Calculated properties

When Hf4GeC2Bi (P-6m2) is calculated with AM05 (remark: doubtful: it includes the strain energy of another functional's geometry), the energy of formation is -0.77 eV/atom.
When Ni3CN (Cmcm) is calculated with SevenNet-0 (machine-learned potential), the shear modulus (Hill average) is 19.87 GPa, the Young's modulus (Hill average) is 58.12 GPa, the highest zone-centre vibration of the computed cell is 425.2 cm⁻¹, the Poisson's ratio (Hill average) is 0.462, the longitudinal speed of sound in a polycrystal is 6.113 km/s and the transverse speed of sound in a polycrystal is 1.618 km/s.
We ran r²SCAN on neutral V$_\text{Se}$ (next to 3 Mo) in Mo$_3$NbS$_4$Se$_4$ (P$\bar{6}$m2) (36-atom supercell, referenced to the pure elements) (remark: doubtful: it includes the strain energy of another functional's geometry) and found that its defect formation energy is 2.90 eV.
We ran r2SCAN+rVV10 on Ag$_\text{Pt}$ in PtN$_2$O$_2$ (R$\bar{3}$m) (1/7 substitution) and found that its net spin moment of the cell is 3 μB and its largest spin moment on one atom is 0.700 μB.
We ran PBEsol on Cd$_\text{In}$ in InZrY$_2$C (P4/mmm) (1/6 substitution) and found that its substitution energy is 0.88 eV.
We ran HSEsol on Al$_5$Ni$_3$PtIr (P4mm) and found that its calculated band gap is 0.00 eV.
When neutral Pt$_\text{Hf}$ in Al$_3$NiPt$_2$Hf$_3$ (P31m) (27-atom supercell, referenced to the pure elements) is calculated with PBEsol, the defect formation energy is 1.04 eV.
When the (010) surface plane of Cu$_3$Ba$_2$O$_5$ (Immm) (3.9 Å thin film) is calculated with r²SCAN, the density of states within about 0.2 eV of the Fermi level is 0.270 states/eV per atom.